Task: estimate the harmonic transition-state theory on RPBE//rev-vdW-DF2 result for the bond-breaking step RhH(PF3)4* → Rh(PF3)4* + H* on oxygen-precovered rhodium (111), 7.6 O nm⁻² (1.57 nm² surface supercell) (remark: the layer has a lower arrangement that the search missed; the search may have missed a lower arrangement of the layer; may be too fast, as any rise to the separated fragments isn't counted).
Answer: log10 of the reactive sticking probability at 300 °C, assuming no blocking by the layer -23.2

Q: What does harmonic transition-state theory on RPBE//rev-vdW-DF2 give for the reaction Ru(dmbd)(CO)3* → Ru(dmbd)(CO)2* + CO* on Ru(10-15) precovered with 5.9 CO per nm² (1.69 nm² cell, dmbd: 2,3-dimethylbutadiene) (remark: any barrier to entering the layer is left out; no saddle, and the path may rise further; may be too fast, as any rise to the separated fragments isn't counted)?
A: The log10 of the reactive sticking probability at 300 °C, assuming no blocking by the layer is -6.7.

Task: estimate the harmonic transition-state theory on rev-vdW-DF2 result for the reaction CH3CH2OH* → CH3CH2O* + H* on Mo(110) precovered with 1.8 CH2CHCHCH2 per nm² (1.12 nm² cell) (remark: this method missed its lab check on clean surfaces' barriers; the layer has a lower arrangement that the search missed; any barrier to entering the layer is left out).
Answer: log10 of the reactive sticking probability at 300 °C, assuming no blocking by the layer 0.0

Task: estimate the harmonic transition-state theory on optB88-vdW//rev-vdW-DF2 result for CH3CH(CH3)OH* dissociation to CH3CH(CH2)OH* + H* on CH2CHCH2/Ir(111) with 2.9 CH2CHCH2 species/nm² (1.03 nm² surface supercell) (remark: the same calculation in rev-vdW-DF2 missed its lab check on clean surfaces' barriers; the layer rearranges into a higher form than its reference, and a lower one may exist; any barrier to entering the layer is left out; may be too fast, as any rise to the separated fragments isn't counted).
Answer: log10 of the reactive sticking probability at 300 °C, assuming no blocking by the layer -7.6

Q: What does harmonic transition-state theory on optB88-vdW//rev-vdW-DF2 give for the reaction SiHCl3* → SiCl3* + H* on Si-terminated tetragonal MoSi2(112) precovered with 19.4 Mo per nm² (1.24 nm² cell) (remark: the same calculation in rev-vdW-DF2 missed its lab check on clean surfaces' barriers; the path may rise further; only an estimate, as no saddle converged; may be too fast, as any rise to the separated fragments isn't counted; further bonds break past the saddle)?
A: The log10 of the fraction of gas-phase collisions with the surface that lead to reaction at 300 °C is 0.0.